Formula & Space group & System & Method & MLIP migration energy for vacancy-mediated Ag diffusion along the most favorable pathway [eV] \\
\hline
monoclinic AgBiO₂ & P2₁/m & ion: Ag, by: vacancy, directions: 1 & a learned potential (on structures that it relaxed and DFT didn't) & 0.09 \\